Computed values

| Crystal | Space group | Case | Method | Remark | Result |
|---|---|---|---|---|---|
| SrCa3MgIn3 | R-3m, #166 | 50% unlike-species pairs, R-3m ordering | DFT (r2SCAN) | - | density of states within about 0.4 eV of the Fermi level 0.487 states/eV per atom; energy relative to the R3m order with 50% unlike pairs 8.116 meV/atom |
| RhCo3Ni2Al6 | I4/mmm, #139 | - | DFT (LDA) | - | density of states within about 0.4 eV of the Fermi level 0.549 states/eV per atom; largest spin moment on one atom 0.001 μB |
| cubic ScB12 | - | - | LDA+SOC | - | density of states within about 0.4 eV of the Fermi level 0.081 states/eV per atom |
| Nb3W4Mo | I4/mmm | I4/mmm order with 50% unlike pairs | DFT (LDA) | - | density of states within about 0.4 eV of the Fermi level 0.528 states/eV per atom |
| Ga4Al2N5Sb | Cm | - | DFT-PBEsol | doubtful | density of states within about 0.4 eV of the Fermi level 0.173 states/eV per atom |
| SnC9Si2 | P-4m2 | +1.2% uniaxial strain along [110] | DFT (r2SCAN) | - | density of states within about 0.4 eV of the Fermi level 0.035 states/eV per atom; energy relative to the unstrained cell 1.501 meV/atom; uniaxial stress, positive in tension 4.869 GPa |
| U3O8 | Cmmm, #65 | relaxed from Cmmm | OFR2 | doubtful | density of states within about 0.4 eV of the Fermi level 0.438 states/eV per atom; spin polarisation near the Fermi level 88.82 % |
| AgMnTiS4 | Imma, #74 | - | DFT-PBEsol | - | density of states within about 0.4 eV of the Fermi level 0.495 states/eV per atom; largest spin moment on one atom 3.005 μB |
| HfSnPt2S8 | P2/m, #10 | +2% biaxial strain parallel to (001), zero out-of-plane strain | rVV10 | - | density of states within about 0.4 eV of the Fermi level 0.214 states/eV per atom; energy relative to the unstrained cell 9.747 meV/atom; mean in-plane stress, positive in tension 3.562 GPa |
| C12H12Br4CuN2 | P-1, #2 | +1.6% biaxial strain parallel to (100), zero out-of-plane strain | r2SCAN+D3(BJ) | doubtful: a missing or small moment may come from starting with too little spin, or none | density of states within about 0.4 eV of the Fermi level 0.091 states/eV per atom |
| MnVO4 | Pmc21, #26 | - | DFT-PBEsol | - | density of states within about 0.4 eV of the Fermi level 0.568 states/eV per atom; spin polarisation near the Fermi level -8.92 %; largest spin moment on one atom 2.549 μB |
| Sn2V2STe7 | P3m1, #156 | - | r2SCAN+D3(BJ) | - | density of states within about 0.4 eV of the Fermi level 0.501 states/eV per atom; spin polarisation near the Fermi level 22.26 %; largest spin moment on one atom 1.410 μB |
| ZrB12 | Fm-3m, #225 | biaxial ε∥ = -1.2%, (111) plane | DFT (LDA) | - | density of states within about 0.4 eV of the Fermi level 0.100 states/eV per atom |
| Sc9Al3N2 | P-3m1, #164 | at 12 gigapascals | hybrid DFT (HSE06) | doubtful: the average over energy may be far from the value at the Fermi level itself, and can even change the other way | density of states within about 0.4 eV of the Fermi level 0.583 states/eV per atom |
| CaY2Au2AgIn3 | Cm, #8 | - | DFT-PBEsol | - | density of states within about 0.4 eV of the Fermi level 0.460 states/eV per atom; energy relative to the Amm2 order -3.092 meV/atom |
| VSn3SSe7 | P3m1, #156 | - | DFT (LDA) | - | density of states within about 0.4 eV of the Fermi level 0.326 states/eV per atom; spin polarisation near the Fermi level 52.87 %; largest spin moment on one atom 1.277 μB |
| Ta3W2Mo | Cmmm, #65 | - | TM | - | density of states within about 0.4 eV of the Fermi level 0.783 states/eV per atom |
| SiTe2 | Pa-3, #205 | +1.6% strain along [111], no Poisson relaxation | DFT (r2SCAN) | - | density of states within about 0.4 eV of the Fermi level 0.572 states/eV per atom; energy relative to the unstrained cell 1.796 meV/atom; uniaxial stress, positive in tension 1.270 GPa |
| ScIn2SiS2 | C2/c, #15 | at 1 gigapascals | DFT-PBEsol | - | density of states within about 0.4 eV of the Fermi level 0.284 states/eV per atom |
| Zr2Ti2Ru3N7 | R3m, #160 | biaxial ε∥ = -1.5%, (0001) plane | DFT (r2SCAN) | - | density of states within about 0.4 eV of the Fermi level 0.341 states/eV per atom; energy relative to the unstrained cell 7.871 meV/atom; mean in-plane stress, positive in tension -7.711 GPa |
| C4N5S3 | P-1, #2 | biaxial ε∥ = +2%, (100) plane | vdW-DF3-opt1 | - | density of states within about 0.4 eV of the Fermi level 0.181 states/eV per atom |
| SnSi6C3Ge4 | Cm, #8 | +1.5% uniaxial deformation along [100] | DFT (r2SCAN) | - | density of states within about 0.4 eV of the Fermi level 0.164 states/eV per atom |
| HfRuRhIn | F-43m, #216 | - | DFT-PBEsol | doubtful | density of states within about 0.4 eV of the Fermi level 0.198 states/eV per atom |
| VMo3B4 | Cmc21 | Cmc21 order with 40% unlike pairs | DFT (r2SCAN) | - | density of states within about 0.4 eV of the Fermi level 0.490 states/eV per atom; energy relative to the Pm order 3.506 meV/atom |